Simulation summary

| formula | symmetry | case | theory | result |
|---|---|---|---|---|
| hexagonal C<sub>2</sub>Hf<sub>4</sub>InSe | P-6m2, No. 187 | - | PBEsol+SOC | density of states within about 0.2 eV of the Fermi level 0.186 states/eV per atom |
| TiNi2Ga | P4/mmm | - | HSE06 hybrid DFT | computed band gap 0.00 eV |
| tetragonal BaLaO<sub>6</sub>Ti<sub>2</sub> | P4/mmm, No. 123 | - | r2SCAN meta-GGA | formation energy -3.50 eV per atom |
| monoclinic GeSnTe<sub>2</sub> | Pm, No. 6 | - | rVV10 | volume 34.5 Å³ per atom |
| tetragonal Pb<sub>5</sub>SSe<sub>2</sub>Te<sub>2</sub> | I4mm, No. 107 | - | HSE06 hybrid DFT | computed band gap 0.92 eV |
| tetragonal MoNZr | P4/nmm, No. 129 | at 16 GPa | r2SCAN meta-GGA | density of states within about 0.2 eV of the Fermi level 0.383 states/eV per atom |
| Si4GeSn3 | Pmm2 | at 1 GPa | r2SCAN meta-GGA | lowest optical phonon at the zone centre (negative if imaginary) 67.80 cm⁻¹ |
| tetragonal HgPdTi<sub>4</sub> | P4/mmm, No. 123 | - | SevenNet-l3i5 (machine-learned potential) | shear modulus (Hill average) 25.20 GPa; Young's modulus (Hill average) 71.01 GPa; elastic constant C11 152.4 GPa; elastic constant C12 113.7 GPa; elastic constant C13 126.5 GPa; elastic constant C33 134.7 GPa |